DFT results

When Ni6Fe6Th (P4/nmm, tetragonal) is calculated with r2SCAN with spin-orbit coupling in second variation, the orbital magnetic moment of the most magnetic atom (r2SCAN) is 0.043 Bohr magnetons.
When V2Fe2CoCdO10 (Pmn2_1, orthorhombic) is calculated with r²SCAN, the cell volume per atom is 13.1 Å³/atom.